calcium hydride fluoride (CaHF) [F$\bar{4}$3m] / SevenNet-l3i5 (machine-learned potential) / excess enthalpy over a mechanical mixture of Fm$\bar{3}$m CaF$_{2}$ and Fm$\bar{3}$m CaH$_{2}$: 33.71 meV atom⁻¹